[MACE-MPA-0 (machine-learned potential)] O2RuS2Sr2 (space group I4/mmm, #139): energy of formation = -1.68 eV/atom
[MACE-MPA-0 (machine-learned potential)] InNSi2 (space group P63/mmc, #194) (remark: doubtful: it relaxed to a cell whose proportions differ from the given one's by over 8%): energy of formation = 0.46 eV/atom
[DFT (PBEsol)] AgAuMg2Zn2 (space group P-6m2, #187) (remark: doubtful: it includes the strain energy of another functional's geometry): energy of formation = -0.27 eV/atom
[DFT (PBE)] Au2PPbSb (space group Amm2, #38): energy of formation = 0.01 eV/atom
[PET-MAD-S 1.6 (machine-learned potential)] MoSi2-type Hf2Cu (space group I4/mmm): energy of formation = -0.15 eV/atom
[DFT (r2SCAN)] ordered SnS0.5Se1.5 (space group P-3m1, #164), P-3m1 ordering, 12% unlike pairs (remark: doubtful: it includes the strain energy of another functional's geometry): energy of formation = -0.45 eV/atom
[rev-vdW-DF2] ZrSiCSn (space group R3m): energy of formation = 0.18 eV/atom
[DFT (r2SCAN)] Cl6HgPb2 (space group I4/mmm, #139): energy of formation = -1.01 eV/atom
[DFT (r2SCAN)] AgAu2Bi (space group P-6m2, #187) (remark: doubtful: it includes the strain energy of another functional's geometry): energy of formation = 0.07 eV/atom
[DFT (PBEsol)] ordered Na0.5Li0.5Te (space group P3m1, #156): energy of formation = -0.64 eV/atom
[DFT (PBE)] AlC2Nb (space group P3m1, #156) (remark: doubtful: it includes the strain energy of another functional's geometry): energy of formation = 0.08 eV/atom
[DFT (LDA)] CuLaS4Y (space group I4mm, #107) (remark: doubtful: it includes the strain energy of another functional's geometry): energy of formation = -1.65 eV/atom
[PET-MAD-S 1.6 (machine-learned potential)] Ga4N3P (space group P-43m, #215): energy of formation = -0.43 eV/atom
[PBE+D4] ordered Ga0.6Al0.4P (space group R3m, #160) (remark: doubtful: it includes the strain energy of another functional's geometry): energy of formation = -0.50 eV/atom
[RPBE+SOC] CGeSi2 (space group Cm, #8) (remark: doubtful: it includes the strain energy of another functional's geometry): energy of formation = 0.21 eV/atom
[RPBE] BiLi2Na (space group Fm-3m, #225): energy of formation = -0.48 eV/atom